{"formula": "4H-SiC", "sg": "P63mc", "case": "S on C's site next to interstitial N, 4H polytype, charge -1, on the C site with 4 Si at 1.88 to 1.90 Å", "xc": "r2SCAN", "remark": "such values missed their lab check; the frozen core may make Si's shifts 10 to 20% too large", "initial-state E_B(defective) − E_B(pristine) for Si 2p, averaged over 2 atoms 1.7 Å from the defect center [eV]": -0.30, "initial-state Si 2p ΔBE referenced to the defect-free host (1 atom, distance to defect center 2.7 Å, algebraic minimum over 2 nonequivalent sites at that distance) [eV]": -0.74, "initial-state Si 2p core-level binding energy shift relative to the pristine crystal for an atom 2.7 Å from the defect center (higher value of 2 inequivalent site types at that distance) [eV]": -0.67, "initial-state Si 2p core-level binding energy shift relative to the pristine crystal for an atom 2.8 Å from the defect center [eV]": 0.22, "initial-state Si 2p core-level binding energy shift relative to the pristine crystal for an atom 2.9 Å from the defect center [eV]": 0.18}